Calculated properties

r2SCAN run on MoPt5Cu4 intermetallic (space group P4/mmm, tetragonal), (110) surface, film thickness 3.9 Å finished: E_vac − E_F = 5.24 eV
PBEsol run on Pt2SnBi intermetallic (space group P-6m2, hexagonal), (11-20) surface, film thickness 4.2 Å (remark: doubtful) finished: E_vac − E_F = 4.10 eV
r2SCAN+SOC run on CNTaW (space group P-6m2, hexagonal), (11-20) surface, film thickness 7.3 Å finished: E_vac − E_F = 4.63 eV
HSE06 run on La2Pd2RhSn3Y (space group Amm2, orthorhombic), (010) surface, film thickness 6.5 Å finished: E_vac − E_F = 2.64 eV
HSE06 run on strontium bismuth sulfide Sr3BiS4 (space group I4/mmm, tetragonal), (100) surface, film thickness 15.0 Å (remark: doubtful) finished: E_vac − E_F = 2.08 eV
HSE06 run on C2Mo3N2Ta (space group P-6m2, hexagonal), (11-20) surface, film thickness 4.3 Å finished: E_vac − E_F = 4.05 eV
r2SCAN run on lithium uranium nitride Li2UN2 (space group P-3m1, trigonal), (10-11) surface, film thickness 10.5 Å finished: E_vac − E_F = 2.55 eV
r2SCAN run on rhodium zinc antimonide RhZnSb (space group F-43m, cubic), (110) surface, film thickness 8.6 Å finished: E_vac − E_F = 4.64 eV
r2SCAN+SOC run on LaZnAl intermetallic (space group C2/m, monoclinic), (100) surface, film thickness 7.6 Å finished: E_vac − E_F = 4.06 eV
PBEsol run on scandium indium gallium nitride Sc2In2GaN5 (space group C2/m, monoclinic), (100) surface, film thickness 9.2 Å finished: E_vac − E_F = 5.15 eV
rVV10 run on HfSeTe (space group C2/m), sheet, 2 layers finished: E_vac − E_F = 4.98 eV
MS-B86bl run on magnesium indium nitride Mg2InN (space group P6_3/mmc, hexagonal), (11-20) surface, film thickness 8.0 Å finished: E_vac − E_F = 3.67 eV
r2SCAN run on hafnium titanium niobium silicide HfTiNbSi6 (space group Imm2, orthorhombic), (110) surface, film thickness 6.9 Å finished: E_vac − E_F = 3.81 eV
HSE06 run on Pb3SSe4Sn2 (space group I4/mmm, tetragonal), (100) surface, film thickness 6.4 Å (remark: doubtful) finished: E_vac − E_F = 4.05 eV
vdW-DF-C09 run on rhenium chromium oxide ReCr2O6 (space group P4_2/mnm, tetragonal), (001) surface, film thickness 9.0 Å finished: E_vac − E_F = 3.80 eV
v2-sregTM run on hafnium zirconium nitride HfZr2N (space group Immm, orthorhombic), (010) surface, film thickness 4.4 Å finished: E_vac − E_F = 3.37 eV